Calculated properties

r²SCAN run on HfCu₂As₂ [P3̄m1, #164] finished: volume per atom = 16.9 Å3/atom
r²SCAN+rVV10 run on Rb₅US₅ [C2/m, #12] finished: volume per atom = 33.6 Å3/atom